Computed values

Cu(CH3CH(CH3)NC(CH3)NC(CH3)CH3) adsorbed on Al/Cu-terminated θ-CuAl2(101); rev-vdW-DF2; d(Cu_ads–Al_surf), shortest 2.42 Å; shortest copper-copper bond from adsorbate to surface 2.58 Å; d(C_ads–Al_surf), shortest 2.07 Å; d(N_ads–Al_surf), shortest 1.94 Å; longest C-C bond length in the adsorbate 1.54 Å; longest C-N bond length in the adsorbate 1.50 Å